{"formula": "fluorinated anatase TiO2(101), with 5.2 terminal F and 5.2 bridging F per nm²", "case": "I atom (in H2ISi; bonded to Si) of reacted SiH2I2 (split into FH2ISi (with F from the slab, with no bond to the surface) and I (on Ti)), coverage 0.86 per nm²", "xc": "HSE06 ΔSCF on r2SCAN+rVV10 geometries", "remark": "its lab check passed, but had no case like this; other products may be lower", "I 3d5/2 binding energy (referenced to the vacuum level of the adsorbate-free surface, calibrated to one measured line) [eV]": 626.17}